When a (100)-oriented CaTl$_{2}$I$_{4}$ surface (C2/m, no. 12) (slab thickness = 13.0 Å) is calculated with TM (remark: doubtful: the cells may differ in a second way, such as a distortion that only some of them made, so their differences needn't come from the stated change), the calculated smallest direct gap is 2.902 eV.
We ran GGA-PBEsol on a (100)-oriented Hf$_{2}$CN surface (P4/nmm, no. 129) (slab thickness = 6.4 Å) and found that its DOS near E$_{F}$ (about ±0.2 eV) is 0.547 states/eV per atom.
When a (010)-oriented aluminum antimonide surface (Cm, no. 8) (slab thickness = 6.4 Å) is calculated with GGA-PBEsol (remark: doubtful), the DOS near E$_{F}$ (about ±0.2 eV) is 0.262 states/eV per atom.
We ran r²SCAN on Ge$_\text{Al}$ in Ca$_{3}$Al$_{2}$Si$_{2}$ (C2/m, no. 12) (1 out of 10) and found that its substitution energy E$_{sub}$ is -0.3 eV.
We ran r²SCAN on the point defect Ge_Sn in monoclinic Cu2HgSnSSe3 (Cm) (1 of 4 replaced) and found that its lattice parameter a is 8.158 Å, its b-axis lattice constant is 8.181 Å, its lattice parameter c is 6.925 Å, its mean dopant-site bond length (CN = 4) is 2.390 Å and its ΔV$_{atom}$/V$_{atom}$ is -1.518 %.
We ran mBEEF on Zr$_{3}$RuZn$_{2}$ (P4/mmm, no. 123) and found that its DOS near E$_{F}$ (about ±0.4 eV) is 0.501 states/eV per atom.
When a (100)-oriented Zr$_{2}$Ge surface (I4/mmm, no. 139) (slab thickness = 7.8 Å) is calculated with optPBE-vdW, the electron work function is 3.7 eV.
When Ti$_\text{W}^{0}$ in W$_{2}$TiMoTe$_{8}$ (P$\bar{6}$m2, no. 187) (36 atoms per supercell, pure elements as reference) is calculated with rVV10, the defect formation enthalpy ΔH$_{f}$ is -1.3 eV.
When Mo$_\text{Au}$ in Nb$_{3}$Au$_{2}$ (I4/mmm, no. 139) (1 out of 10) is calculated with r²SCAN, the substitution energy E$_{sub}$ is 1.5 eV.
When NbMo$_{3}$ (Fm$\bar{3}$m, no. 225) is calculated with HSE, the DOS near E$_{F}$ (about ±0.4 eV) is 0.422 states/eV per atom.
When Sb$_\text{Ge}$ in GeSi$_{4}$ (I4$_{1}$/a, no. 88) (1 out of 8) is calculated with r²SCAN, the calculated largest spacing between adjacent energy levels near the Fermi level is 0.735 eV and the calculated occupied-unoccupied gap is 0.000 eV. In experiments on Si0.8Ge0.2 (alloy, amorphous), the optical gap is 1.62 eV (film, hydrogenated (a-Si1-xGex:H), glow discharge).
We ran HSE on S$_\text{Te}^{0}$ (next to 1 Ga and 2 In) in In$_{2}$Ga$_{2}$STe$_{5}$ (Cm, no. 8) (30-atom simulation cell) and found that its calculated largest spacing between adjacent energy levels near the Fermi level is 0.634 eV and its calculated occupied-unoccupied gap is 0.634 eV.
When Fe$_{3}$Ni$_{5}$ (R3m, no. 160) is calculated with GGA-PBEsol, the lowest zone-centre optic mode frequency (negative when imaginary) is 31.90 cm^-1.
We ran HSE on Cu$_\text{Zn}$ in CdHg$_{2}$ZnS$_{4}$ (I$\bar{4}$2m, no. 121) (1 out of 4) (remark: doubtful: it includes the strain energy of another functional's geometry) and found that its substitution energy E$_{sub}$ is 2.2 eV.
When V$_\text{Sr}^{0}$ in SrZnSi (P6$_{3}$/mmc, no. 194) (24 atoms per supercell, pure elements as reference) is calculated with SevenNet-0 (machine-learned potential), the defect formation enthalpy ΔH$_{f}$ is 2.7 eV.
When Sb substituting for Mg in orthorhombic MgSiN2 (Pna21) (12.5% Sb) is calculated with r2SCANh (remark: doubtful), the calculated largest spacing between adjacent energy levels near the Fermi level is 1.339 eV. In the lab, undoped MgSiN2 (Pna21) shows a band gap of 5.6 eV (X-ray emission and absorption).
We ran PBEsol+DMFT on a (100)-oriented Ru$_{3}$Co$_{3}$Ni$_{2}$Al$_{4}$ surface (P2/m, no. 10) (slab thickness = 12.1 Å) and found that its calculated band gap E$_{g}$ is 0.0 eV.
We ran r2SCAN+D4 on Bi$_{3}$Sb$_{3}$S$_{2}$Te$_{7}$ (P1, no. 1) and found that its electron effective mass is 0.23 m_e.
We ran HSE on Cd$_\text{Au}$ in LiAuP$_{2}$ (C2/m, no. 12) (1 out of 12) and found that its calculated largest spacing between adjacent energy levels near the Fermi level is 0.631 eV and its calculated occupied-unoccupied gap is 0.000 eV.
When a sheet of AgGaP$_{2}$S$_{6}$ (C2, no. 5) (1-layer-thick film) is calculated with r²SCAN, the E$_{vac}$ − E$_{VBM}$ is 6.1 eV.
We ran LDA on a (100) film of TaAsO$_{5}$ (ca. 10 Å thick, in the ordered crystal's own setting) and found that its CBM depth below vacuum is 5.7 eV.
When a (101)-oriented MoPt surface (P4/mmm, no. 123) (slab thickness = 6.8 Å) is calculated with LDA, the electron work function is 5.5 eV.
We ran OFR2 on Zr$_\text{Ti}$ (3-fold site) in Ti$_{2}$Mo$_{2}$S$_{7}$Te (P3m1, no. 156) (1 out of 8) (remark: doubtful: it includes the strain energy of another functional's geometry) and found that its substitution energy E$_{sub}$ is -0.1 eV.
When V_F⁰ (next to 1 Al) in weberite-type Ag2CoAlF7 (44 atoms per supercell) is calculated with r²SCAN, the average displacement of first-nearest-neighbor atoms away from the defect site is 0.161 Å and the largest atomic shift in the host crystal is 0.776 Å.